Calculated properties

monoclinic C13H10N4Te5 (space group C2, monoclinic), (010) plane strained biaxially by +1.5%, remaining dimensions unchanged
functional: PET-OMAD-S+D3(BJ) (machine-learned potential)
remark: doubtful: it relaxed to a cell whose proportions differ from the given one's by over 8%
E_strained − E_unstrained: 0.594 meV/atom
half-trace of the in-plane stress tensor (compression negative): 0.387 GPa

HfGeO4 (space group C2/m)
functional: SCAN
me*: 0.48 mₑ

cubic BaSiH6 (space group Fm-3m, cubic)
functional: PBEsol
volume per atom: 17.1 Å³ per atom

orthorhombic Pb2SnC2 (space group Imm2, orthorhombic)
functional: r2SCAN+rVV10
N(E) within ~0.2 eV of EF: 0.355 states/eV per atom

monoclinic Ag2SiTe3 (space group Cm, monoclinic), +4.5% shear, axes [100] and [010]
functional: LDA
N(E) within ~0.4 eV of EF: 0.397 states/eV per atom

orthorhombic ordered HfSTe0.5Se0.5 (space group Imm2, orthorhombic)
functional: HSE06
remark: doubtful
computed direct band gap: 0.232 eV

monoclinic C20H8S2 (space group P21/c, monoclinic)
functional: r2SCAN+D3(BJ)
formation energy from the elements: 0.00 eV/atom

hexagonal Au3Cu (space group P63/mmc, hexagonal)
functional: MACE-MPA-0 (machine-learned potential)
Debye temperature from elastic constants: 156.4 K

KCd2InS4 (space group I-42m)
functional: r2SCAN
remark: doubtful: it relaxed to a cell whose proportions differ from the given one's by over 8%
volume per atom: 26.7 Å³ per atom

orthorhombic PdAg2Se (space group Cmcm, orthorhombic)
functional: r2SCAN
formation energy from the elements: -0.16 eV/atom

V2FePtNi4Pd4 (space group P1)
functional: r2SCAN
net magnetization: 0.56 μB per atom

orthorhombic MnFe8Ni3 (space group Pmmm, orthorhombic), P = 10 GPa
functional: HSE06
computed band-gap energy: 0.00 eV

monoclinic ordered LaZn0.25Cd0.5Hg0.25Si (space group C2, monoclinic)
functional: PBEsol
computed band-gap energy: 0.00 eV

SnGe3S4 (space group Pmmm), at 0.5 GPa
functional: LDA
N(E) within ~0.2 eV of EF: 0.038 states/eV per atom

TiAl3-type Pd3In (space group I4/mmm), -2% biaxial strain in the (001) plane
functional: PET-OMat-S (machine-learned potential)
E_strained − E_unstrained: 4.155 meV/atom
half-trace of the in-plane stress tensor (compression negative): -2.170 GPa

cubic Pd7Cd (space group Fm-3m, cubic)
functional: PBEsol
G_VRH: 56.27 GPa
modulus of elasticity (Hill average): 153.4 GPa
elastic stiffness c11: 230.6 GPa
elastic stiffness c12: 163.8 GPa
elastic stiffness c44: 79.80 GPa
νH: 0.363

orthorhombic NbRu4Al3 (space group Cmmm, orthorhombic), (100) plane strained biaxially by +1.6%, remaining dimensions unchanged
functional: rMS-RPBEl
computed band-gap energy: 0.00 eV

monoclinic Pt2CuAl (space group P2/m, monoclinic)
functional: EAM (force field)
remark: doubtful: it relaxed to a cell whose proportions differ from the given one's by over 8%
volume per atom: 14.0 Å³ per atom

orthorhombic ordered PbGe0.75Sn0.25 (space group Cmm2, orthorhombic), (100)-plane biaxial strain: +3%
functional: optB86b-vdW
N(E) within ~0.2 eV of EF: 0.342 states/eV per atom

orthorhombic Ru2AgCu3 (space group Amm2, orthorhombic), uniaxial strain ε = -1.5% along [001]
functional: HISS
N(E) within ~0.2 eV of EF: 0.498 states/eV per atom
E_strained − E_unstrained: 1.513 meV/atom
applied uniaxial stress (σ > 0 for tension): -2.462 GPa

Mn2CuGa (space group P4/mmm)
functional: TM
N(E) within ~0.2 eV of EF: 0.783 states/eV per atom
average band velocity magnitude at EF: 2.981 10⁵ m/s
spin polarisation in the vicinity of the Fermi level: -47.99 %
maximum local spin moment: 2.848 μ_B

monoclinic CdSnAs2 (space group Cm, monoclinic)
functional: PBEsol+D3
N(E) within ~0.2 eV of EF: 0.191 states/eV per atom
average band velocity magnitude at EF: 3.679 10⁵ m/s

tetragonal BaC4O4 (space group I41/amd, tetragonal)
functional: MACE-MPA-0 (machine-learned potential)
elastic stiffness c11: 79.69 GPa
elastic stiffness c12: 7.57 GPa
elastic stiffness c13: 29.52 GPa
elastic stiffness c33: 138.4 GPa
elastic stiffness c44: -0.46 GPa

Nb2MoO6 (space group P-31m), P-31m order with 67% unlike pairs
functional: PET-OMAD-S (machine-learned potential)
volume per atom: 11.2 Å³ per atom